CaBi2ZrO6 [R3]
functional: DFT-r2SCAN
average Bader volume per Ca atom: 11.7 Å^3
average Bader volume per Bi atom: 19.7 Å^3
average Bader volume per Zr atom: 10.6 Å^3
average Bader volume per O atom: 14.9 Å^3

NaMoO3F [P2_1/m, No. 11]
functional: DFT-r2SCAN
average Bader volume per Na atom: 8.4 Å^3
average Bader volume per Mo atom: 9.3 Å^3
average Bader volume per O atom: 16.1 Å^3
average Bader volume per F atom: 14.6 Å^3

Mg2Co12P7 [P-6, No. 174]
functional: DFT-r2SCAN
average Bader volume per Mg atom: 5.3 Å^3
average Bader volume per Co atom: 10.4 Å^3
average Bader volume per P atom: 14.3 Å^3

NbMn2Co3 [Cmmm, No. 65]
functional: DFT-r2SCAN
average Bader volume per Nb atom: 13.1 Å^3
average Bader volume per Mn atom: 11.4 Å^3
average Bader volume per Co atom: 13.6 Å^3

ZrNi5Sb [P4/mmm, No. 123]
functional: DFT-r2SCAN
average Bader volume per Zr atom: 12.0 Å^3
average Bader volume per Ni atom: 13.3 Å^3
average Bader volume per Sb atom: 20.7 Å^3

YMg3Ag [P2_1/m, No. 11]
functional: DFT-r2SCAN
average Bader volume per Y atom: 20.0 Å^3
average Bader volume per Mg atom: 17.3 Å^3
average Bader volume per Ag atom: 45.0 Å^3

UNi2Ge2 [I4/mmm, No. 139]
functional: DFT-r2SCAN
average Bader volume per U atom: 20.7 Å^3
average Bader volume per Ni atom: 13.3 Å^3
average Bader volume per Ge atom: 16.7 Å^3

VAl14 [P4_2/mnm, No. 136]
functional: DFT-r2SCAN
average Bader volume per V atom: 14.7 Å^3
average Bader volume per Al atom: 15.9 Å^3

Mg2SnO4 [P4_122, No. 91]
functional: DFT-r2SCAN
average Bader volume per Mg atom: 5.0 Å^3
average Bader volume per Sn atom: 9.8 Å^3
average Bader volume per O atom: 15.2 Å^3

Zr11Co4In9 [Cmmm, No. 65]
functional: DFT-r2SCAN
average Bader volume per Zr atom: 16.8 Å^3
average Bader volume per Co atom: 18.5 Å^3
average Bader volume per In atom: 24.7 Å^3

CaAu3Al7 [R-3c]
functional: DFT-r2SCAN
average Bader volume per Ca atom: 13.4 Å^3
average Bader volume per Au atom: 36.9 Å^3
average Bader volume per Al atom: 10.7 Å^3

Sr2ZnZrS5 [Cmc21]
functional: DFT-r2SCAN
average Bader volume per Sr atom: 18.5 Å^3
average Bader volume per Zn atom: 12.9 Å^3
average Bader volume per Zr atom: 12.6 Å^3
average Bader volume per S atom: 28.7 Å^3